Calculated properties

Task: estimate the r²SCAN result for a neutral Ta-on-Mo antisite in TaMoTe4 [P-6m2] (24-atom cell, from the pure elements) (remark: doubtful: it includes the strain energy of another functional's geometry).
Answer: ΔEf -0.25 eV

Task: estimate the LDA result for the (101) surface of MnFe [P4/mmm] (9.9 Å film) (remark: doubtful).
Answer: E_vac − EF 5.44 eV

Q: What does LDA give for the monoclinic FeSiO3(001) surface [C2/c, no. 15] (9.9 Å thin film) (remark: doubtful: it includes the strain energy of another functional's geometry)?
A: The surface formation energy is 1.74 J/m2.

Task: estimate the r²SCAN result for monoclinic AgHgAsS3 [Cc, no. 9].
Answer: ΔHf -0.20 eV/atom

Task: estimate the rSCAN result for LaSnPb2 [P4/mmm].
Answer: ΔHf -0.54 eV/atom

Task: estimate the PBE result for FeCoPd [I4mm].
Answer: mean atomic volume 13.0 A^3/atom

Task: estimate the PBEsol result for C14 YOs2 [P63/mmc, no. 194].
Answer: mean atomic volume 17.5 A^3/atom

Task: estimate the PET-OMat-S (machine-learned potential) result for the rhombohedral CoPt(11-20) surface [R-3m, no. 166] (8.0 Å thin film).
Answer: surface formation energy 2.19 J/m2